DFT results

Co4RhAl5 in P4/mmm
functional: LAK
remark: doubtful
density of states within about 0.2 eV of the Fermi level: 0.391 states/eV per atom

Al₄AuNi₂ in R-3m, constrained to the Ni₂CuAl₄ lattice
functional: r2SCAN
density of states within about 0.2 eV of the Fermi level: 0.432 states/eV per atom

CSbTi₂ in P6₃/mmc
functional: PET-OMat-S (machine-learned potential)
bulk modulus: 128 GPa

Ta₆W in I4/mmm
functional: PET-OMat-S (machine-learned potential)
elastic constant C44: 41.18 GPa
Poisson's ratio (Hill average): 0.403
longitudinal speed of sound in a polycrystal: 3.851 km/s
transverse speed of sound in a polycrystal: 1.551 km/s
elastic Debye temperature: 199.8 K

CoCuSnTe₄ in Imma
functional: PET-OMat-S (machine-learned potential)
shear modulus (Hill average): 22.84 GPa
Young's modulus (Hill average): 60.18 GPa
Poisson's ratio (Hill average): 0.317
longitudinal speed of sound in a polycrystal: 3.563 km/s
transverse speed of sound in a polycrystal: 1.843 km/s
elastic Debye temperature: 206.0 K

Al₂BN₄Sc in R3m
functional: PBEsol
formation energy: -1.15 eV per atom

Mg2SnZnO4 in P2/m, at 16 GPa
functional: M06-SX
calculated smallest direct gap: 1.809 eV

BiCsNaTl in R3m
functional: HSE06
calculated smallest direct gap: 1.150 eV